DFT results

magnesium zinc oxide Mg₂ZnO₃ in I4/mmm, -2.4% [110] uniaxial strain by DFT (r2SCAN) -> mean κ_lat (T = 300 K) 22.79 W m-1 K-1, phonon thermal conductivity κ_ph in the plane normal to c at 300 K 26.44 W m-1 K-1, average κ_L at 300 K (isotopically pure) 23.64 W m-1 K-1
palladium zinc fluoride PdZnF₄ in I4̄ by PET-OMat-S (machine-learned potential) -> C44 5.49 GPa, Poisson's ratio ν_H in the Hill approximation 0.325, polycrystalline longitudinal sound velocity 2.170 km s⁻¹, speed of sound (shear waves, polycrystal) 1.104 km s⁻¹, Debye temperature derived from elastic moduli 144.1 K
ScSb3Se4TeS in Pm by MACE-MPA-0+D3(BJ) (machine-learned potential) -> shear modulus (VRH average) 17.56 GPa, Hill Young's modulus E_H 45.21 GPa, highest Γ-point phonon frequency of the simulation cell 240.8 cm⁻¹, E_mix (ref. ScSb₃Se₄Te₂ and ScSb₃Se₄S₂, both Pm) 14.98 meV atom⁻¹, Poisson's ratio ν_H in the Hill approximation 0.287
NbS2 in C2/m by rev-vdW-DF2 -> electronic DOS in a window of about ±0.4 eV centered on the Fermi energy 0.521 states/eV per atom, highest Γ-point phonon frequency of the simulation cell 394.7 cm⁻¹
titanium silicide Ti₃Si in Pm3̄n by DFT (r2SCAN) -> average volume per atom 15.5 Å³ per atom
A15 Mo3Sn in Pm-3n, +1.6% biaxial strain in the (110) plane by DFT (r2SCAN) -> electronic DOS in a window of about ±0.2 eV centered on the Fermi energy 0.578 states/eV per atom, E(ε) − E(0) 10.17 meV atom⁻¹, average in-plane stress (σ_xx + σ_yy)/2 (tensile > 0) 6.030 GPa
cobalt germanide CoGe₂ in Fm3̄m, at the lattice parameters of CoSi₂ by SCAN+rVV10 -> net magnetic moment μ 0.00 μB per atom
cesium lithium telluride CsLiTe in P4/nmm by DFT (r2SCAN) -> calculated band gap 2.68 eV
HfTi₂GeO₈ in Cmm2 by DFT (r2SCAN) -> lowest zone-centre optic mode frequency (negative when imaginary) -103.9 cm⁻¹, one-third of the trace of the high-frequency dielectric tensor 5.581, n_∞ (orientational average) 2.362
magnesium zinc telluride MgZnTe₂ in P4̄m2, +2.4% [001] uniaxial strain by DFT (PBEsol) (remark: without LO-TO splitting) -> ω_max(Γ) 274 cm⁻¹
intermetallic SrLaYAg in P4mm by DFT (LDA) -> electronic DOS in a window of about ±0.2 eV centered on the Fermi energy 1.086 states/eV per atom, average band velocity magnitude at E_F 2.860 10⁵ m/s
Rb2CaThO4 in P2/m by r²SCAN+D4+SOC -> average volume per atom 18.3 Å³ per atom
Ge₆MoWCo₄ in I4/mmm by MS2 -> electronic DOS in a window of about ±0.4 eV centered on the Fermi energy 0.748 states/eV per atom
silver indium selenide AgInSe₂ in R3̄m, (112̄0) plane strained biaxially by +0.75% by MACE-MPA-0 (machine-learned potential) -> E(ε) − E(0) 0.704 meV atom⁻¹, average in-plane stress (σ_xx + σ_yy)/2 (tensile > 0) 0.645 GPa
C38-type MnAlGe, under 20 GPa by DFT (PBEsol) -> lowest zone-centre optic mode frequency (negative when imaginary) 142.1 cm⁻¹
indium nickel fluoride InNiF₆ in R3̄ by DFT (r2SCAN) (remark: doubtful: two programs disagree under PBEsol) -> unit cell dimension a 5.076 Å
potassium gallium telluride KGaTe₂ in I4̄2d by r²SCAN0 -> average volume per atom 36.0 Å³ per atom
sodium gold carbide NaAuC₂ in P4/mmm by PBEsol+D3(BJ) -> average volume per atom 17.0 Å³ per atom
magnesium cadmium aluminum oxide MgCdAl₄O₈ in F4̄3m by r²SCAN+D3(BJ) -> one-third of the trace of the high-frequency dielectric tensor 3.154, n_∞ (orientational average) 1.776, refractive index difference n_e − n_o 0.000
intermetallic Lu₃Ag₂Al in P3̄m1, at the lattice parameters of Y₃Ag₂Al by LAK -> electronic DOS in a window of about ±0.2 eV centered on the Fermi energy 0.617 states/eV per atom
intermetallic CoCu₂Sn₂ in P3m1, under 16 GPa by HISS -> calculated band gap 0.00 eV
LuAsTe in P4/nmm by MACE-MPA-0 (machine-learned potential) -> formation energy from the elements -1.08 eV/atom
BiTeS in C2/m, +3.6% uniaxial strain along [010] by PET-OMAD-S (machine-learned potential) (remark: without LO-TO splitting) -> ω_max(Γ) 207 cm⁻¹
intermetallic LaRhPt in Imma by DFT (r2SCAN) -> average volume per atom 19.3 Å³ per atom